With r2SCAN, we obtain for a Ga atom (bonded to 5 O; 3.55 Å from the defect) at interstitial H (charge -1; as H on metal; nearest metals In at 1.8 Å, Zn at 1.9 Å, Zn at 2.1 Å, Zn at 2.3 Å and In at 3.2 Å) in melt-quenched amorphous InGaZnO4 (quench rate 3 K/ps) (remark: such values missed their lab check; a learned potential made the glass; usually not the lowest form at this charge; includes a lasting rearrangement of the glass) a gallium-71 quadrupolar coupling C_Q of 12.6 MHz and an electric field gradient asymmetry parameter of 0.51.